Within r2SCAN, Ag<sub>2</sub>Au<sub>2</sub>Ge (C2/m, monoclinic) is found to have a CIE L* of 85, a colour parameter a* of 2, a color parameter b* of 2 and a CIELAB chroma C* of 3.
Within r2SCAN+SOC, hafnium(IV) oxide (P2<sub>1</sub>2<sub>1</sub>2, orthorhombic) is found to have a VB spin splitting of 9 meV, a spin-splitting parameter α of the valence band of 0.10 eV Å, a conduction-band spin splitting of 0.00 meV and a conduction-band spin-splitting coefficient α of 0.06 eV Å.
Within r2SCAN+U+rVV10, Cs<sub>2</sub>MgNiCl<sub>6</sub> (P-3m1, trigonal) is found to have a nearest-neighbour Ni–Cl distance of 2.43 angstrom, a nearest-neighbour Mg–Cl distance of 2.48 angstrom and a nearest-neighbour Cs–Cl distance of 3.58 angstrom.
Within r2SCAN+rVV10, La<sub>12</sub>Co<sub>5</sub>Rh (C2/m, monoclinic) is found to have an average volume per atom of 30 Å³ per atom.
Ta<sub>4</sub>SnGeC<sub>2</sub> (P-6m2, hexagonal) was studied in r2SCAN (remark: metallic, and in good metals electrons carry most of the heat), where its Pugh ratio (K/G) equals 2.10, its longitudinal wave speed c<sub>L</sub> equals 5.00 km/s, its transverse sound velocity equals 2.70 km/s, its Debye velocity equals 3.01 km/s, its θ<sub>D</sub> equals 364 K and its κ<sub>L</sub>,min equals 0.95 W/(m K).
Within r2SCAN, TiIrPdCu (F-43m) is found to have a reflectance at 450 nm of 57 %, a reflectance at 550 nm of 50 %, a reflectance at 633 nm of 52 % and a reflectance at 650 nm of 53 %.
Within r2SCAN, Nb3CuN (Cmcm) is found to have a shear modulus μ of 81.8 GPa, a modulus of elasticity in tension of 219 GPa, a transverse contraction ratio of 0.34, a mass density of 8.38 g/cc, a hydrostatic bulk modulus of 222 GPa and a universal anisotropic index of 1.3.
Within r2SCAN, V5RuGe2 (P-4m2) is found to have a shortest V–V distance of 2.34 angstrom, a nearest-neighbour V–Ru distance of 2.38 angstrom and a nearest-neighbour V–Ge distance of 2.62 angstrom.